Calculated properties

formula	symmetry	case	method	remark	highest zone-center phonon frequency [cm-1]	experimental value
CsK4CuO2S	P4/mmm	in the unit cell of RbK4CuO2S	HSE06 hybrid DFT	without LO-TO splitting	667	-
ordered InAs0.2Sb0.8	Cm	-	PET-MAD-S 1.6+D3(BJ) (machine-learned potential)	without LO-TO splitting	208	-
Ga3AlSb4	P-43m	at 4 GPa	DFT (PBEsol)	without LO-TO splitting	340	-
WVC2	Pmm2	-	HSE06 hybrid DFT	without LO-TO splitting	653	-
Ba2LuSbO6	R-3m	in the unit cell of Ba2LuBiO6	DFT (PBEsol)	without LO-TO splitting	684	-
CsMgH2F	P4/mmm	-	r2SCAN meta-GGA	without LO-TO splitting	887	-
MgLaRhGe2	I-4m2	-	HSE03	without LO-TO splitting	309	-
ordered In0.25Ga0.75Te0.75S0.25	P3m1	under 2 GPa pressure	HSE06+D3	without LO-TO splitting	303	-
Na2HgSiS4	I-42m	-	HISS	without LO-TO splitting	553	-
cubic niobium(IV) carbide	-	under uniaxial strain of +1.5% in the [111] direction	MEAM (force field)	without LO-TO splitting	534	unstrained NbC (Fm-3m): zone-centre TO phonon 17 THz (zone-centre optical mode, TO and LO not distinguished)
MnIr2	Cmmm	-	DFT (PBEsol)	without LO-TO splitting	227	-
VFe4AlSi2	R-3m	-0.75% (10-10) biaxial strain	r2SCAN meta-GGA	without LO-TO splitting	407	-
Cu2HgGeS2Te2	C2	+2% (010) biaxial strain, out-of-plane dimension fixed	r2SCAN meta-GGA	without LO-TO splitting	309	-
ordered Ba0.8Ca0.2S	R-3m	-	r2SCAN meta-GGA	without LO-TO splitting	275	-
ordered Cd0.25Hg0.75Te	I-42m	+2.25% [001]/[110] shear strain	r2SCAN meta-GGA	without LO-TO splitting	146	-
Nb4N2SnS	P-6m2	-	DFT (PBEsol)	without LO-TO splitting	529	-